First-principles data

At the PBEsol level, C_N (next to 1 Ge) in CdGeN2 [P3m1] (12.5% C) shows a density of states within about 0.4 eV of the Fermi energy of 0.197 states/eV per atom.
According to PBEsol, neutral v_Cl in PbHCl [P63/mmc] (24-atom cell) has a density of states within about 0.4 eV of the Fermi energy of 0.158 states/eV per atom.
According to PBEsol, S_N (site 2 of 2) in Hf5C2N3 [C2/m] (1 in 9) has a density of states within about 0.4 eV of the Fermi energy of 0.238 states/eV per atom.
At the rev-vdW-DF2 level, TaV4Mo [F-43m] (remark: doubtful: the average over energy may be far from the value at the Fermi level itself, and can even change the other way) shows a density of states within about 0.4 eV of the Fermi energy of 0.698 states/eV per atom.
According to LDA, Ir2NbVO8 [Pmmm] has a density of states within about 0.4 eV of the Fermi energy of 0.437 states/eV per atom, a spin polarization near EF of 23.88 % and a largest single-site spin moment (m_max) of 0.738 μ_B.
At the optB88-vdW level, Co2NiSi6 [P-3m1] shows a density of states within about 0.4 eV of the Fermi energy of 0.245 states/eV per atom.
According to r2SCAN, neutral v_Si (site 3 of 3) in GeSi3C3Sn [R3m] (32-atom cell) has a density of states within about 0.4 eV of the Fermi energy of 0.137 states/eV per atom.
According to SCAN, SnCSi6 [R3m] has a density of states within about 0.4 eV of the Fermi energy of 0.090 states/eV per atom.
At the LDA level, neutral v_Cu in CuAl3 [P4/mmm] (32-atom cell) (remark: doubtful) shows a density of states within about 0.4 eV of the Fermi energy of 0.366 states/eV per atom.
According to rSCAN, neutral Mo_W in NbWMoSi6 [I4mm] (36-atom cell) has a density of states within about 0.4 eV of the Fermi energy of 0.212 states/eV per atom.
At the GFN1-xTB (tight binding) level, N_C (site 6 of 6) in MoSi5C6 [Cm] (1 in 18) shows a density of states within about 0.4 eV of the Fermi energy of 0.186 states/eV per atom.
At the r2SCAN level, Sb_Se (site 1 of 3) in ordered GeS0.5Se1.5 [P3m1] (1 in 12) shows a density of states within about 0.4 eV of the Fermi energy of 0.309 states/eV per atom.